DFT results

intermetallic CoAl$_2$ (P4/mmm, #123), Zn at the Al position ($\mathrm{Zn_{Al}}$), substituted fraction x = 1/16 by r2SCAN+SOC (remark: doubtful: it includes the strain energy of another functional's geometry) -> substitutional energy 0.41 eV
Rh5Sn (Cmmm), neutral Rh vacancy (site 1 of 3), 36-atom cell by BEEF-vdW -> D(E) averaged from about 0.4 eV below to about 0.4 eV above E$_F$ 1.274 states/eV per atom